DFT results

When A15 Cr$_3$Ir is calculated with PBEsol, the local spin moment on Cr is 0.00 Bohr magnetons.
We ran B3LYP on CrS (C2/c) and found that its local spin moment on Cr is 3.42 Bohr magnetons. When it is measured, the ordered moment is 3.4 μB (monoclinic, for Cr, neutron diffraction).